DFT results

## stepped silicon (001)-(2×1) surface, rebonded SB edge structure, all other surface sites capped by H, reaction SiH2(g) → SiH2* (addition to dangling bonds; the Si atom bridges the two sites) at two neighbouring rebonded atoms at a step's foot (bare Si and bare Si), 4.73 nm² cell
r2SCAN+rVV10 results
remark: a structure isn't fully relaxed
zero-point correction to the reaction energy (from the separated reactants to the product): 0.16 eV